Computed values

With HSE06, we obtain for interstitial Au in 4H-SiC in P63mc (4H polytype, charge +2, spin 1/2, about Cs symmetry, nucleus: Si with 4 C at 1.84 to 1.90 Å, 1 Au at 2.31 Å and 5 Si at 2.40 to 2.49 Å, part of the defect, 3.72 Å from the atom with the most spin) (remark: the isotropic part lacks core polarization) an isotropic ²⁹Si hyperfine coupling a of -14.2 MHz and an axial ²⁹Si hyperfine coupling b (A∥ = a + 2b) of -1.57 MHz.
Calculations on a B<sub>Si</sub>-Ni<sub>i</sub> pair in silicon (charge 0, spin 1/2, about Cs symmetry, nucleus: Si with 1 B at 2.17 Å, 3 Si at 2.38 to 2.42 Å and 1 Ni at 2.54 Å, 2.54 Å from the atom with the most spin) with DD-PBE0 on HSE06 geometries (remark: another electronic state than HSE06's; the isotropic part lacks core polarization) yield an isotropic ²⁹Si hyperfine coupling a of -5.81 MHz and an axial ²⁹Si hyperfine coupling b (A∥ = a + 2b) of -2.99 MHz.